First-principles data

TaMo5 (Cmmm), -1% biaxial strain in the (001) plane
functional: DFT-HSE06
remark: without LO-TO splitting
top optical phonon: 299 cm-1